{"compound": "clean Cu(111)", "system": "Cl atom (bonded to Mo, and to 2 Cu of the surface; one of 2 alike) of intact adsorbed MoCl5, coverage 1.14 per nm²", "method": "PBEsol ΔSCF on r2SCAN+rVV10 geometries", "remark": "not checked against measurements; may include a change of magnetic state", "core-level Cl 2p3/2 binding-energy shift (relative to Cl bonded to H in gaseous HCl, after adding the adsorbate-free surface's work function) [eV]": -3.92}